Within DFT-LDA, a Li_Cu center in Cu2Al3 (P-3m1) (site fraction 1/12) is found to have a near-Fermi-level density of states (DOS, window half-width ≈ 0.4 eV) of 0.287 states/eV per atom.